Simulation summary

Q: What does PBEsol ΔSCF on r2SCAN+rVV10 geometries give for a surface Cu atom (bonded to 9 Cu, and to Si and I of the adsorbate; level with the adsorbate-free surface's top heavy atom) beside reacted SiH2I2 (split into H2ISi (on Cu) and I (on Cu)) on bare (111)-oriented copper surface (areal coverage of 1.14 per square nanometer) (remark: its lab check passed, but had no case like this; other products may be lower)?
A: The Cu 2p3/2 binding energy (referenced to the Fermi level, calibrated to one measured line) is 933.16 eV and the copper 2p3/2 core-electron binding energy shift (ΔCEBE) from the same level in the substrate is 0.35 eV.